At the DFT-PBEsol level, Ge5Sn in I-4m2 (+1.5% axial strain along [001] at fixed cross-section) shows a density of states within about 0.2 eV of the Fermi level of 0.053 states/eV per atom, an energy relative to the unstrained cell of 1.605 meV/atom and a uniaxial stress, positive in tension of 1.474 GPa.
According to PBEsol+U, CsLuTi2O6 in Amm2 (pressure: 1.5 GPa) has a theoretical band gap of 2.58 eV.
According to DFT-PBEsol, WMoSi4 in C2/m (uniaxial [100] strain of +1%) has an energy relative to the unstrained cell of 1.978 meV/atom and a uniaxial stress, positive in tension of 4.802 GPa.
When HfO2 (phase not stated) is measured, the band gap is 5.8 eV (approximate). At the DFT-PBE level, rutile hafnium(IV) oxide in P42/mnm shows a theoretical band gap of 3.90 eV.
At the PET-OMat-S (machine-learned potential) level, CoPtNi6 in Fm-3m shows an energy of formation of -0.02 eV per atom.
According to optB88-vdW, CaBGeP in P4/nmm (remark: doubtful) has a density of states within about 0.2 eV of the Fermi level of 0.265 states/eV per atom.
At the SevenNet-0+D3(BJ) (machine-learned potential) level, InAlAsSb in Pmm2 (biaxially strained by +0.75% in the (100) plane) shows an energy relative to the unstrained cell of 0.837 meV/atom and a mean in-plane stress, positive in tension of 0.619 GPa.
According to DFT-PBE, a freestanding sheet of vanadium(III) oxide bromide has a net moment of 0.67 μB per atom.
At the DFT-PBE level, HfTi3O8 in Immm (uniaxial [010] strain of +1.5%) (remark: doubtful) shows a mean electron mass of 1.07 electron masses.
At the MACE-MPA-0 (machine-learned potential) level, CdIn2SiO6 in P4/mmm shows a volume of 12.3 Å³ per atom.
According to DFT (r2SCAN), GeSb2Se4 in R-3m (biaxially strained by +0.75% in the (0001) plane) (remark: doubtful) has a density of states within about 0.2 eV of the Fermi level of 0.323 states/eV per atom.
According to DFT-PBEsol, NaScMn2O6 in I-42m (remark: not the ground state; doubtful: it includes the strain energy of another functional's geometry) has an energy of formation of -2.07 eV per atom.